Simulation summary

LuIr [P6$_3$/mmc, no. 194] by r2SCAN -> density of states within about 0.2 eV of the Fermi level 0.927 states/eV per atom, mean Fermi velocity 3.556 10⁵ m/s
W$_2$AlC [P6$_3$/mmc, no. 194], in the Ti$_2$AlC lattice by r2SCAN -> density of states within about 0.2 eV of the Fermi level 0.595 states/eV per atom
NbV2In3 [C2/m] by WC -> density of states within about 0.2 eV of the Fermi level 0.873 states/eV per atom
PtIn4 [Pm-3m], on the lattice of CoIn4 by HISS+SOC -> density of states within about 0.2 eV of the Fermi level 0.379 states/eV per atom
AuSn$_2$ [Pnnm, no. 58] by BEEF-vdW (remark: doubtful: it relaxed to a cell whose proportions differ from the given one's by over 8%) -> density of states within about 0.2 eV of the Fermi level 0.386 states/eV per atom
Ta$_8$Au [I4/mmm, no. 139] by PBEsol -> density of states within about 0.2 eV of the Fermi level 0.786 states/eV per atom, shear modulus (Hill average) 75.45 GPa, Young's modulus (Hill average) 202.4 GPa, elastic constant C11 290.1 GPa, elastic constant C12 181.9 GPa, elastic constant C13 171.0 GPa
La$_3$SnO [Pm-3m, no. 221] by AM05 -> density of states within about 0.2 eV of the Fermi level 0.949 states/eV per atom, shear modulus (Hill average) 39.21 GPa, Young's modulus (Hill average) 100.3 GPa, elastic constant C11 135.4 GPa, elastic constant C12 46.22 GPa, elastic constant C44 35.99 GPa
LiO$_8$ [Cm, no. 8], under 6 GPa by BEEF-vdW -> density of states within about 0.2 eV of the Fermi level 0.302 states/eV per atom
Y2MoNbSi2 [P-4m2] by optB88-vdW -> density of states within about 0.2 eV of the Fermi level 0.702 states/eV per atom, largest spin moment on one atom 0.083 μB
B11 TiAg, uniaxial [110] strain of +2.4%, laterally clamped by r2SCAN -> density of states within about 0.2 eV of the Fermi level 0.388 states/eV per atom, mean Fermi velocity 4.500 10⁵ m/s, energy relative to the unstrained cell 4.442 meV/atom, uniaxial stress, positive in tension 3.420 GPa
HfTiCo2W2 [Imm2] by HSE06 -> density of states within about 0.2 eV of the Fermi level 0.665 states/eV per atom, shear modulus (Hill average) 87.82 GPa, Young's modulus (Hill average) 232.5 GPa, Poisson's ratio (Hill average) 0.324, longitudinal speed of sound in a polycrystal 5.081 km/s, transverse speed of sound in a polycrystal 2.593 km/s
ZrTiNbN$_3$ [P3m1, no. 156] by r2SCAN -> density of states within about 0.2 eV of the Fermi level 0.394 states/eV per atom
MgAgZn$_2$ [I4/mmm, no. 139] by HSE06 -> density of states within about 0.2 eV of the Fermi level 0.234 states/eV per atom, mean Fermi velocity 11.34 10⁵ m/s
BaPtAuIn [R3m, no. 160] by PBEsol -> density of states within about 0.2 eV of the Fermi level 0.484 states/eV per atom, mean Fermi velocity 6.338 10⁵ m/s, shear modulus (Hill average) 24.14 GPa, Young's modulus (Hill average) 63.82 GPa, elastic constant C11 121.1 GPa, elastic constant C12 67.59 GPa
L21 TiCu$_2$Al, under uniaxial strain of +3% in the [110] direction by LDA -> density of states within about 0.2 eV of the Fermi level 0.415 states/eV per atom, mean Fermi velocity 4.971 10⁵ m/s, energy relative to the unstrained cell 6.393 meV/atom, uniaxial stress, positive in tension 5.433 GPa
ScNi$_5$ [F-43m, no. 216], biaxially strained by +1.6% in the (111) plane, cell otherwise fixed by PBEsol -> density of states within about 0.2 eV of the Fermi level 1.510 states/eV per atom, energy relative to the unstrained cell 8.093 meV/atom, mean in-plane stress, positive in tension 6.371 GPa
Au5AgAl [P4/mmm] by PBEsol (remark: doubtful) -> density of states within about 0.2 eV of the Fermi level 0.328 states/eV per atom
L12 TiAl$_3$ [Pm-3m, no. 221], under uniaxial strain of -0.5% in the [110] direction by HSE06 -> density of states within about 0.2 eV of the Fermi level 0.491 states/eV per atom, mean Fermi velocity 5.852 10⁵ m/s, energy relative to the unstrained cell 0.215 meV/atom, uniaxial stress, positive in tension -0.941 GPa
HfZrSnC [P-3m1, no. 164] by LDA -> density of states within about 0.2 eV of the Fermi level 0.368 states/eV per atom
BaLaAgO4 [I4mm] by PBEsol+D3(BJ) -> density of states within about 0.2 eV of the Fermi level 0.261 states/eV per atom
MoAs$_2$ [C2/m, no. 12], -0.8% biaxial strain parallel to (001) by HISS -> density of states within about 0.2 eV of the Fermi level 0.130 states/eV per atom, energy relative to the unstrained cell 2.447 meV/atom, mean in-plane stress, positive in tension -3.066 GPa
Y$_3$LuCo$_4$ [Cm, no. 8] by r2SCAN-L -> density of states within about 0.2 eV of the Fermi level 1.014 states/eV per atom
Mo6PtIr [Pm-3] by LDA (VWN) -> density of states within about 0.2 eV of the Fermi level 1.205 states/eV per atom
SrRhGa [P4/nmm, no. 129], +1.5% biaxial strain parallel to (001) by AM05 -> density of states within about 0.2 eV of the Fermi level 0.291 states/eV per atom, energy relative to the unstrained cell 3.809 meV/atom, mean in-plane stress, positive in tension 1.872 GPa